According to HSE06, a Mo atom occupying a Nb lattice site (Mo<sub>Nb</sub>) (6-fold site) in Nb<sub>3</sub>B<sub>2</sub> (space group P4/mbm) (1 in 18) has a density of states within about 0.4 eV of the Fermi level of 0.229 states/eV per atom. At the LDA level, a neutral Te vacancy in Cu4TeSe5 (space group Pmmn) (40-atom cell) shows a density of states within about 0.4 eV of the Fermi level of 0.529 states/eV per atom. According to PBEsol, a neutral Nb-site vacancy (V<sub>Nb</sub>) (site 3 of 5) in Nb<sub>12</sub>Al<sub>3</sub>Sn (space group Pmmm) (32-atom cell) has a density of states within about 0.4 eV of the Fermi level of 1.123 states/eV per atom. At the r2SCAN level, Sc<sub>8</sub>As<sub>3</sub>Te<sub>3</sub>Se (space group R-3m) shows a density of states within about 0.4 eV of the Fermi level of 0.528 states/eV per atom.